Ba₆Zn₃InGe₄ (space group #5) / PET-MAD-S 1.6 (machine-learned potential) / VRH shear modulus G 19.10 GPa / Hill-averaged Young's modulus 48.30 GPa / frequency of the highest optical mode at Γ in the computed cell 187.6 1/cm / enthalpy of mixing ΔH_mix from the Immm end members Ba₃Zn₂Ge₂ and Ba₃In₂Ge₂ -4.701 meV atom⁻¹ / Voigt-Reuss-Hill Poisson ratio ν_VRH 0.265 / longitudinal acoustic velocity (polycrystalline average) 3.345 km s⁻¹
Ru₂NiAg (space group #65), In on the Ru site (In_Ru), 1/18 substitution / r2SCAN+SOC / electronic density of states near the Fermi level (within about 0.4 eV) 1.273 states/eV per atom
Cr3NAs (space group I4/mcm), (100) surface, 7.9 Å film / DFT-r2SCAN (remark: doubtful: the cells may be in different spin or electronic states, so their differences needn't come from the stated change) / electronic density of states near the Fermi level (within about 0.2 eV) 0.386 states/eV per atom / degree of spin polarisation around E_F 46.65 % / max. atomic spin moment m_s 2.744 Bohr magnetons
Fe3Ir8 (space group C2/m), (100) surface, 4.1 Å film / DFT-r2SCAN / electronic density of states near the Fermi level (within about 0.2 eV) 1.118 states/eV per atom / degree of spin polarisation around E_F -4.39 % / max. atomic spin moment m_s 3.136 Bohr magnetons
ordered Hf₀.₅Ti₁.₅Cu (110) surface (space group #99), 6.3 Å thick / HISS / electron work function 4.02 eV
CaMnOS (space group #36), neutral interstitial H (Hᵢ), 32-atom supercell, elemental reference states / BEEF-vdW (remark: not the ground state; doubtful: it includes the strain energy of another functional's geometry) / formation energy E_f 0.58 eV
TaNbCrFe (space group P4mm) / DFT-PBEsol / incompressibility 234 GPa
Cr₄AgZnSe₈ (space group #119), I on the Se site (I_Se) (next to 1 Ag and 3 Cr), 1/16 substitution / DFT-PBEsol / electronic density of states near the Fermi level (within about 0.4 eV) 0.269 states/eV per atom / degree of spin polarisation around E_F 77.72 % / total magnetization of the cell 23.02 Bohr magnetons / max. atomic spin moment m_s 2.869 Bohr magnetons
MgAg₁₄Al (space group #38) / DFT-PBEsol (remark: doubtful) / electronic density of states near the Fermi level (within about 0.4 eV) 0.307 states/eV per atom
LiLa₂FeO₆ (space group #148) / MS0 (remark: not the ground state) / theoretical largest gap near E_F 1.099 eV / theoretical highest occupied to lowest unoccupied eigenvalue gap 1.099 eV
Ge₃Sb₂SeTe₅ (space group #8), neutral interstitial Cu (Cuᵢ), 33-atom supercell, elemental reference states / DFT-r2SCAN (remark: doubtful: it includes the strain energy of another functional's geometry) / formation energy E_f 1.22 eV
Sr2MgSO6 (space group Fm-3m), Li substituting for Mg, 1 in 4 / DFT-PBEsol / theoretical largest gap near E_F 2.619 eV / theoretical highest occupied to lowest unoccupied eigenvalue gap 0.000 eV
B₄PAs₂Sb (space group #160), Ge on the B site (Ge_B) (next to 4 As), 1/16 substitution / DFT-PBEsol / substitution energy E_sub 1.96 eV
CaTiSb₂ (112̄0) surface (space group #160), 8.1 Å thick / DFT-r2SCAN / mean nearest-neighbour (NN) spacing 2.793 Å / slab thickness between the outermost nuclei 6.674 Å / smallest interatomic separation 2.644 Å
PdAu3Cu3Sn5 (space group Cm), neutral Cu vacancy (next to 1 Au, 1 Cu, 1 Pd and 5 Sn), 36-atom cell, from the pure elements / DFT (LDA) (remark: doubtful: it includes the strain energy of another functional's geometry) / formation energy E_f 0.42 eV
Y2PtAs2, (11-20) film, about 8 Å thick (on the ordered crystal's own axes) / DFT-PBEsol / EA 3.83 eV